DFT-PBEsol predicts that the point defect Gd_{La} in La3Pt2CuIn3 in P31m, No. 157 (1 in 9) has a density of states within about 0.4 eV of the Fermi level of 0.568 states/eV per atom, a spin polarisation near the Fermi level of -3.04 %, a net spin moment of the cell of 7.077 μB and a largest spin moment on one atom of 6.952 μB.
HISS predicts that the point defect Ca_{Mg} in MgW2O6 in Pmn21, No. 31 (1 in 4) has a density of states within about 0.4 eV of the Fermi level of 0.221 states/eV per atom.